We ran r2SCAN on Ga27As26N (space group P1) and found that its electron effective mass m* is 0.06 m_e.
When AgGa5Se4S4 (space group #111) is calculated with r2SCAN, the average Bader volume of Ag is 23.7 Å³, the average Bader volume of Ga is 13.6 Å³, the average Bader volume of Se is 32.1 Å³ and the average Bader volume of S is 27.3 Å³.